Calculated properties

| Crystal | Symmetry | System | Functional | Remark | Result |
|---|---|---|---|---|---|
| Au₃Zn₁₃ | Amm2 | - | PBEsol | - | density of states within about 0.4 eV of the Fermi level 0.307 states/eV per atom |
| La₆As₂P₃S | C2/m | - | r2SCAN | - | lattice constant a 18.75 Å; lattice constant b 4.303 Å; lattice constant c 8.608 Å |
| SrMg₅Se₆ | C2/m | - | PET-OMAD-S+D3(BJ) (machine-learned potential) | - | shear modulus (Hill average) 40.41 GPa; Young's modulus (Hill average) 99.83 GPa; highest zone-centre vibration of the computed cell 321.0 cm⁻¹; Poisson's ratio (Hill average) 0.235; longitudinal speed of sound in a polycrystal 5.079 km/s; transverse speed of sound in a polycrystal 2.988 km/s |
| Cr₃Al₄ (100) | I4/mmm | 7.5 Å film | MVS | doubtful | density of states within about 0.2 eV of the Fermi level 0.400 states/eV per atom; spin polarisation near the Fermi level -17.23 %; largest spin moment on one atom 3.901 μB |